First-principles data

Crystal, Symmetry, Case, Theory, Remark, Result
"Cl/Si(100)-(2×1) (1 ML, one Cl per dimer atom)", -, "F atom (in C2HF3O2; bonded to C; one of 3 alike) of reacted CF3COOH (inserted into a surface Si-Si bond), 0.85 nm⁻² coverage", r²SCAN ΔSCF on r²SCAN+rVV10 geometries, other products may be lower, F 1s XPS peak position on a binding-energy scale zeroed at the adsorbate-free surface's vacuum level and calibrated with one measured line 693.14 eV
B4 zinc oxide, -, "point defect Na(i), lowest-energy state along the hop path", HSE06, a rival form or path lies close; not checked against measurements, "V_rel (q = +1, E_F = VBM) 10.6 Å³; relaxation volume in charge state +1 with the Fermi level at the conduction band minimum 13.2 Å³"
gas-phase ion-pair formation e⁻ + InMe(acac) → In(acac)⁺ + CH3⁻ + e⁻, -, acac: acetylacetonato, ωB97M-V//ωB97X-D3(BJ), not checked against measurements, thermochemical threshold at 0 K 8.52 eV
the aqueous equilibrium [Ti(OH)4(H2O)2] + C8H6O4 ⇌ [Ti(C8H5O4)(OH)3(H2O)2] + H2O, -, "ligand, in any protonation state: phthalate", r²SCAN-D4/SMD//B3LYP-D4 with 12 explicit outer waters, "not checked against measurements, and ωB97M-V/SMD's mean absolute error on binding constants is 1.8 log units", common logarithm of the reaction equilibrium constant at 25 °C 7.6
Ge(111) covered by 1 ML Cl (one per top Ge atom), -, "etch step (*Ge)2GeCl2 + HCl(g) → (*Ge)GeCl3 + *GeH (HCl breaking the Ge-Ge back bond; once the site has reacted with 1 HCl), 1.25 nm^2 surface supercell", r²SCAN+rVV10, this method missed its lab check on barriers; a barrierless path may exist; a higher saddle may lie on the way; includes the strain of a crowded layer; other bonds change too; the saddle covers only a later part of the step, "reaction barrier with respect to the adsorbed reactant 1.31 eV; transition-state energy vs. reactants at infinite separation 1.15 eV; overall barrier height, max(E_j − E_i) for state j after state i 1.31 eV"
Ca-Hg compound Ca5Hg3, #140, r2SCAN-relaxed structure, PBEsol, -, "(ρ₀λ)_a, constant mean free path 23.8 ×10⁻¹⁶ Ω m²; ρ₀λ product along c (constant mean free path approximation) 20.5 ×10⁻¹⁶ Ω m²; ρ×λ figure of merit (constant mean free path, from the isotropic average of the conductivity tensor) 22.5 ×10⁻¹⁶ Ω m²"
"amorphous multicomponent oxide with In, Ga and Zn cations in a mole ratio of 4:2:3", -, "Zn atom (neighbours O at 1.98, 2.01, 2.03 and 2.05 Å; nearest metal Zn at 3.14 Å; 2.38 Å from the defect) at interstitial H (charge +1; as a hydroxyl; nearest metals Zn at 2.3 Å, Zn at 2.4 Å, Zn at 2.4 Å, In at 2.5 Å and Ga at 3.0 Å)", HSE06 on r²SCAN geometries, such values missed their lab check; a learned potential made the glass, ⁶⁷Zn C_Q -14.2 MHz; electric-field-gradient (EFG) asymmetry η 0.46
isolated slab of 6 cation layers cleaved from bulk rutile TiO2 (P42/mnm) along the (100) plane, -, "2×2 cell, with 1 × (O replaced by 2 F) on each face per 54 Å² cell", r²SCAN+rVV10, not checked against measurements, mean d(M–F_2c) on the lower-E_vac face 2.00 Å; mean net Bader charge of F with 2 nearest-neighbor cations at the face with the lower E_vac -0.72 e; mean d(M–O_2c) on the lower-E_vac face 1.82 Å; mean net Bader charge of O with 2 nearest-neighbor cations at the face with the lower E_vac -1.05 e; mean d(M–O_3c) on the lower-E_vac face 2.04 Å; mean net Bader charge of O with 3 nearest-neighbor cations at the face with the lower E_vac -1.25 e